Simulation summary

PBEsol predicts that SiGe₇ (#115) (at p = 6 GPa) (remark: doubtful: the gap is so narrow that the bands may be inverted) has a hole effective mass (harmonic mean over directions) of 0.104 m_0.